SnV2S6 (space group C2/m, #12), non-spin-polarized | LDA (remark: doubtful: the result may owe much to the strain of another method's geometry) | density of states within about 0.4 eV of the Fermi level: 0.588 states/eV per atom